[PW91] ordered Mg0.5Zn0.5Te (11-20) surface [No. 160], film thickness 8.8 Å: E_vac − E_VBM = 5.56 eV